According to r2SCAN, a (100)-oriented surface of tetragonal SrAu2Al2 in I4/mmm, No. 139 (4.3-Å-thick slab) has an average nearest-neighbour interatomic distance of 2.666 Å, a slab thickness between the outermost nuclei of 2.311 Å and a shortest interatomic distance of 2.511 Å.
According to HSE06, La incorporated on the Y sublattice in rock-salt YN in Fm-3m, No. 225 (substituted fraction x = 1/27) has a calculated largest energy gap near the Fermi level of 1.078 eV and a calculated energy gap between occupied and unoccupied states of 1.078 eV. Experiment gives undoped YN (Fm-3m) a band gap of 1.5 eV.
According to HSE03, orthorhombic RuAlGa in Fdd2, No. 43 has a calculated energy gap of 0.44 eV.
According to r2SCAN+SOC, a neutral Si monovacancy (site 1 of 2) in orthorhombic Ba2ZnSi3 in Fmmm, No. 69 (24-atom host supercell) has a DOS near EF (about ±0.4 eV) of 0.491 states/eV per atom.
At the PBEsol level, tetragonal Al2InGaN4 in I-4, No. 82 shows a B0 of 180 GPa.
According to r2SCAN, trigonal Co4NiCu in P3m1, No. 156 has a polycrystalline shear wave velocity of 3.144 km s⁻¹ and a Debye temperature (elastic) of 473.5 K.
At the r2SCAN+rVV10+SOC level, In substituting for Sn in RhSn2 in I4/mcm (1 in 16) (remark: doubtful: it includes the strain energy of another functional's geometry) shows a substitution energy of -0.09 eV.
According to PET-OMAD-S (machine-learned potential), triclinic K6Pt3Ge2C16N18 in P1, No. 1 (closely spaced impurity pair) has a pair interaction energy (negative = attractive) of -0.015 eV.
According to rev-vdW-DF2, rhombohedral Mg3Ni2In2 in R-3m, No. 166 has a DOS near EF (about ±0.2 eV) of 0.332 states/eV per atom.
According to HSE06, a neutral Ca vacancy (8-fold site) in Ca5Ga2Al in Fmmm (32-atom cell) has a DOS near EF (about ±0.4 eV) of 0.583 states/eV per atom.
According to PBEsol, the (101) surface of RaZnPF in P4/nmm (7.6 Å film) has an ionisation energy of 4.12 eV.
According to r2SCAN+rVV10, a neutral Pt monovacancy in a sheet of AcPtI (24-atom host supercell) has an ionisation energy of 4.30 eV.
At the OFR2 level, As incorporated on the Ge sublattice (next to 1 Ge and 3 Sn) in trigonal Sn5Ge7 in P3, No. 143 (substituted fraction x = 1/21) shows a DOS near EF (about ±0.4 eV) of 0.193 states/eV per atom.
At the r2SCAN level, a neutral Cd monovacancy (site 3 of 3) in rhombohedral Cd5ZnS6 in R3, No. 146 (24-atom host supercell) (remark: doubtful: the moment doesn't fit the electron count, so bands are partly filled on this k-mesh) shows a cell spin magnetic moment of 1.734 μ_B and a largest local spin magnetic moment μ_spin of 0.272 μ_B.
According to r2SCAN, a (10-11)-oriented surface of rhombohedral SrPtO3 in R-3, No. 148 (9.2-Å-thick slab) has a calculated energy gap of 0.28 eV.
According to optB86b-vdW, the (010) surface of Mg2ZrO4 in C2/m (8.3 Å film) (remark: doubtful: it includes the strain energy of another functional's geometry) has a surface energy per unit area of 1.63 J/m^2.
According to optPBE-vdW, a (110)-oriented surface of monoclinic BiTeS in C2/m, No. 12 (4.1-Å-thick slab) has an ionisation energy of 4.28 eV.
At the SevenNet-l3i5 (machine-learned potential) level, tetragonal LaIrRhSb2 in P4/nmm, No. 129 shows an elastic stiffness c44 of 4.28 GPa and a Poisson's ratio from the Hill-averaged bulk and shear moduli of 0.448.
According to PBEsol, a neutral Ag monovacancy in monoclinic CaAg2IrF8 in P2/m, No. 10 (36-atom supercell, referenced to the pure elements) has a formation energy E_f of 0.13 eV.
According to HSE06, orthorhombic HfIn7Bi8 in Imm2, No. 44 (middle pair) has a DOS near EF (about ±0.4 eV) of 0.346 states/eV per atom.
According to LDA, a neutral Ag monovacancy (4-fold site) in tetragonal Ba2MgAg3Zn4 in P-4m2, No. 115 (30-atom supercell, referenced to the pure elements) (remark: doubtful: it includes the strain energy of another functional's geometry) has a formation energy E_f of 1.28 eV.
At the r2SCAN-L level, Ag incorporated on the Ti sublattice in cubic Laves phase TiCo2 (substituted fraction x = 1/16) (remark: doubtful: it includes the strain energy of another functional's geometry) shows a substitution energy of 1.61 eV.
According to HSE06, RbTlI2 in R-3m (remark: doubtful) has a directionally averaged hole effective mass (harmonic mean) of 1.408 m0.
According to TASK, the (11-20) surface of ScInSe2 in R-3m (9.6 Å film) has an EA of 3.02 eV.